Calculated properties

A Mg-for-Tm substitution in cesium thulium sulfide (CsTmS2) (R-3m) was studied in r2SCAN+rVV10 with HSE06 band edges, where its number of unpaired non-4f electrons (q = +1) equals 0.00, its number of unpaired non-4f electrons (q = 0) equals 1 and its number of unpaired non-4f electrons (q = -1) equals 0.00. A Gd-for-Cu substitution in copper tungsten oxide (Cu2WO4) (P-1) (Wyckoff position 2i (0.22, 0.7, 0.4)) was studied in r2SCAN with HSE06 band edges (remark: further charges may be stable), where its number of unpaired non-4f electrons (q = +2) equals 0.00 and its number of unpaired non-4f electrons (q = +1) equals 1. A Mn-for-Er substitution in terbium erbium silver selenide (TbErAg2Se4) (Cmm2) was studied in r2SCAN with HSE06 band edges (remark: further charges may be stable), where its number of unpaired non-4f electrons (q = -1) equals 5. Within r2SCAN with HSE06 band edges, a Tm-for-Ba substitution in barium aluminum oxide (BaAl4O7) (Pmn21) (remark: further charges may be stable) is found to have a number of unpaired non-4f electrons (q = +1) of 0.00 and a number of unpaired non-4f electrons (q = 0) of 1. A Sm-for-Ca substitution in calcium niobium oxide (Ca4Nb2O9) (P21/c) (Wyck. 4e, frac. coords [0.29, 0.5, 0.77]) was studied in r2SCAN with HSE06 band edges (remark: further charges may be stable), where its number of unpaired non-4f electrons (q = +1) equals 0.00 and its number of unpaired non-4f electrons (q = 0) equals 1. Within r2SCAN with HSE06 band edges, Sm on In's site in Ba2InO3F (P4/nmm) is found to have a number of unpaired non-4f electrons (q = +1) of 1 and a number of unpaired non-4f electrons (q = 0) of 0.00. Within r2SCAN+rVV10 with HSE06 band edges, a Sm-for-Ba substitution in barium telluride (BaTe) (P63/mmc) (remark: further charges may be stable) is found to have a number of unpaired non-4f electrons (q = +1) of 0.00 and a number of unpaired non-4f electrons (q = 0) of 1. Within r2SCAN+rVV10 with HSE06 band edges, a Nd vacancy defect in sodium neodymium scandium telluride (Na3NdSc2Te6) (C2/m) (remark: further charges may be stable) is found to have a number of unpaired non-4f electrons (q = +1) of 0.00, a number of unpaired non-4f electrons (q = -2) of 1 and a number of unpaired non-4f electrons (q = -3) of 0.00. Within r2SCAN with HSE06 band edges, Gd on Zn's site in ZnBe2Se3 (Cc) is found to have a number of unpaired non-4f electrons (q = +1) of 0.00, a number of unpaired non-4f electrons (q = 0) of 1 and a number of unpaired non-4f electrons (q = -1) of 0.00. Sm on Sc's site in Ba3Sc4O9 (R-3m) (site 6c at 0 0 0.16) was studied in r2SCAN with HSE06 band edges (remark: further charges may be stable), where its number of unpaired non-4f electrons (q = 0) equals 0.00 and its number of unpaired non-4f electrons (q = -1) equals 1. Tm on Ca's site in Ca3SbBO3 (P63/mmc) (site 2b at 0 0 0.25) was studied in r2SCAN with HSE06 band edges (remark: further charges may be stable), where its number of unpaired non-4f electrons (q = +1) equals 0.00 and its number of unpaired non-4f electrons (q = 0) equals 1. A Nd vacancy defect in Ruddlesden–Popper NaNdTiO4 (P4/nmm) was studied in r2SCAN with HSE06 band edges (remark: The perfect crystal gains by a distortion that a defect or a carrier set off in another calculation, so it is probably unstable at 0 K, and these numbers are for the undistorted form), where its number of unpaired non-4f electrons (q = +3) equals 0.00, its number of unpaired non-4f electrons (q = +2) equals 1, its number of unpaired non-4f electrons (q = +1) equals 0.00, its number of unpaired non-4f electrons (q = 0) equals 1, its number of unpaired non-4f electrons (q = -1) equals 0.00 and its number of unpaired non-4f electrons (q = -3) equals 0.00.